First-principles data

## wurtzite BeO, Sb_Be center, charge +3, no free-carrier scattering, 1e20 defects/cm³, averaged over directions
r2SCAN + T-matrix and Boltzmann transport results
remark: this method missed its lab check on dopants that give free carriers; its structure depends on the supercell's size
lattice thermal conductivity at room temperature with defect scattering from the mass difference only: 183 W/(m K)

## monoclinic HfO2 (P21/c), Tc on Hf's site, charge -1, spin 1, about C1 symmetry, nucleus: Tc with 6 O at 2.00 to 2.23 Å, part of the defect and with the most spin
PBEsol on HSE06 geometries results
remark: transition-metal guests' couplings missed their lab check; the orbital term is left out, and may be large
isotropic hyperfine coupling constant a_iso of ⁹⁹Tc: -232 MHz
⁹⁹Tc dipolar hyperfine constant b (A∥ = a + 2b): 73.6 MHz